{"formula": "CaMgAu2In2", "sg": "P-3m1", "case": "on the lattice of SrMgAu2In2", "xc": "DFT-HSE06", "density of states N(E) averaged over approximately E_F ± 0.2 eV [states/eV per atom]": 0.309}
{"formula": "TiPdGe", "sg": "P-62m", "xc": "DFT (LDA)", "density of states N(E) averaged over approximately E_F ± 0.2 eV [states/eV per atom]": 0.574}
{"formula": "NbZr3C4", "sg": "Pmmm, No. 47", "case": "on the lattice of NbTi3C4", "xc": "DFT-r2SCAN", "density of states N(E) averaged over approximately E_F ± 0.2 eV [states/eV per atom]": 0.202}
{"formula": "TaW3C2N2", "sg": "P3m1", "xc": "rev-vdW-DF2", "density of states N(E) averaged over approximately E_F ± 0.2 eV [states/eV per atom]": 0.311}
{"formula": "NbPt", "sg": "P4/mmm, No. 123", "xc": "DFT-r2SCAN", "density of states N(E) averaged over approximately E_F ± 0.2 eV [states/eV per atom]": 0.555, "average Fermi velocity [10⁵ m/s]": 6.451, "isotropically averaged Drude plasma energy [eV]": 6.663, "Drude plasma frequency for light polarized in the basal plane [eV]": 6.833, "bare c-axis plasma frequency ω_p,c [eV]": 6.309, "directionally averaged resistivity–mean free path product [10⁻¹⁶ Ω m²]": 8.458}
{"formula": "La2NiSi", "sg": "R3m, No. 160", "case": "on the lattice of La2NiGa", "xc": "DFT-HSE06", "remark": "doubtful: it relaxed to a cell whose proportions differ from the given one's by over 8%", "density of states N(E) averaged over approximately E_F ± 0.2 eV [states/eV per atom]": 0.614, "average Fermi velocity [10⁵ m/s]": 2.105}
{"formula": "ZnPbPAs", "sg": "R3m", "xc": "AM05", "density of states N(E) averaged over approximately E_F ± 0.2 eV [states/eV per atom]": 0.092}
{"formula": "TaNbAsP", "sg": "Pmm2, No. 25", "case": "-3% biaxial strain in the (001) plane", "xc": "r2SCAN-L", "density of states N(E) averaged over approximately E_F ± 0.2 eV [states/eV per atom]": 0.141, "E_strained − E_unstrained [meV/atom]": 34.70, "average in-plane normal stress (+ tensile, − compressive) [GPa]": -11.01}
{"formula": "Mn2CoGe", "sg": "F-43m", "case": "+1.5% shear strain between [110] and [001]", "xc": "DFT-PBEsol", "remark": "doubtful", "density of states N(E) averaged over approximately E_F ± 0.2 eV [states/eV per atom]": 0.831, "average Fermi velocity [10⁵ m/s]": 1.247, "spin polarization ratio near the Fermi energy [%]": 97.34, "maximum site-projected spin moment [μB]": 2.633, "E_strained − E_unstrained [meV/atom]": 1.144, "τ_shear [GPa]": 2.184}
{"formula": "Ti3Zn", "sg": "Pm-3n", "xc": "r2SCAN+D3(BJ)-ATM", "density of states N(E) averaged over approximately E_F ± 0.2 eV [states/eV per atom]": 0.955}
{"formula": "LiAu2Si", "sg": "Fm-3m, No. 225", "xc": "DFT-HSE06", "density of states N(E) averaged over approximately E_F ± 0.2 eV [states/eV per atom]": 0.212, "average Fermi velocity [10⁵ m/s]": 12.28, "Hill shear modulus [GPa]": 32.21, "modulus of elasticity (Hill average) [GPa]": 87.53, "second-order elastic constant C11 [GPa]": 123.8, "second-order elastic constant C12 [GPa]": 92.92}
{"formula": "Be2Zr", "sg": "P6/mmm", "xc": "DFT-HSE06", "density of states N(E) averaged over approximately E_F ± 0.2 eV [states/eV per atom]": 0.461, "average Fermi velocity [10⁵ m/s]": 5.627}